First-principles data

BaVN3 in Cmcm was studied in PET-MAD-S 1.6 (machine-learned potential), where its V/N equals 15.7 A^3/atom.

Co2 Ni1 W1 in #123 was studied in MACE-MPA-0 (machine-learned potential), where its V/N equals 11.7 A^3/atom.